Computed values

Calculations on Ni-site Co in barium nickelate (BaNiO3) [P63mc] (1 in 6) with DD-RSH-CAM yield a theoretical maximum gap around the Fermi energy of 1.265 eV, a theoretical E_LUMO − E_HOMO of 1.162 eV, a net spin magnetization integrated over the cell of 1 Bohr magnetons and a maximum spin magnetic moment on a single atom of 1.164 Bohr magnetons. Calculations on BeCa2N2 [I4/mmm] with r²SCAN yield a theoretical maximum gap around the Fermi energy of 1.454 eV and a theoretical E_LUMO − E_HOMO of 1.454 eV. With DD-r²SCANH, we obtain for spinel germanium nitride a theoretical maximum gap around the Fermi energy of 3.795 eV and a theoretical E_LUMO − E_HOMO of 3.795 eV. Experiment gives undoped La2Sn2O7 (pyrochlore, Fd-3m) a band gap of 4.5 eV. With r²SCAN, we obtain for O-site Si (next to 2 Sn) in lanthanum stannate pyrochlore (1 in 28) (remark: doubtful) a theoretical maximum gap around the Fermi energy of 1.320 eV. Calculations on SnZrHf2Se8 [P3m1] with DD-r²SCANH yield a theoretical maximum gap around the Fermi energy of 1.171 eV and a theoretical E_LUMO − E_HOMO of 1.171 eV. With HSE, we obtain for Sc-site Pb in cubic scandium fluoride (1 in 8) a theoretical maximum gap around the Fermi energy of 3.623 eV, a theoretical E_LUMO − E_HOMO of 0.988 eV, a net spin magnetization integrated over the cell of 1 Bohr magnetons and a maximum spin magnetic moment on a single atom of 0.286 Bohr magnetons. Experiment gives CdSe (F-43m) a band gap of 1.7 eV (zincblende, 300 K). Calculations on zinc-blende cadmium selenide [F-43m] with HSE yield a theoretical maximum gap around the Fermi energy of 1.470 eV and a theoretical E_LUMO − E_HOMO of 1.470 eV. Measurements on undoped In2O3 (corundum type, R-3c) find a band gap of 3.0 eV (approximate). Calculations on Rh substituting for In in corundum-type In2O3 [R-3c] (1 in 12) with HSE (remark: doubtful) yield a theoretical maximum gap around the Fermi energy of 1.796 eV.